Q: What does optB88-vdW//rev-vdW-DF2 give for conversion of the ring substituent C(CH2)(CH3) to C(CH2)2 in adsorbed cyclo[C(C(CH2)(CH3))CH(O)CHC(CH2)CHCH], with release of H* onto Ru(0001) (remark: the same calculation in rev-vdW-DF2 missed its lab check)?
A: The forward activation barrier from the adsorbed reactant is 0.16 eV.

Q: What does rev-vdW-DF2 give for BH2F* dissociation to BH2* + F* at the (111) surface of rhodium (remark: this method missed its lab check; the path may rise further; only an estimate, as no saddle converged)?
A: The forward activation barrier from the adsorbed reactant is 0.00 eV and the transition-state level on the energy profile, with the gas-phase reactant as zero is -0.10 eV.

Q: What does RPBE//rev-vdW-DF2 give for the reaction CH3O* → CH3* + O* on Mo(111)?
A: The forward activation barrier from the adsorbed reactant is 1.34 eV.

Q: What does optB88-vdW//rev-vdW-DF2 give for IrF6* → IrF5* + F* on Ir(111) precovered with 3.9 NH/nm² (1.03 nm² cell) (remark: the same calculation in rev-vdW-DF2 missed its lab check on clean surfaces' barriers; the layer has a lower arrangement that the search missed; the barrier may be far too high, as the path may not begin at the reactant's lowest pose; the search may have missed a lower arrangement of the layer)?
A: The forward activation barrier from the adsorbed reactant is 0.43 eV, the transition-state level on the energy profile, with the gas-phase reactant as zero is -2.81 eV and the transition-state destabilization relative to the clean surface, both energies referenced to the gas (positive = less stable) is -0.47 eV.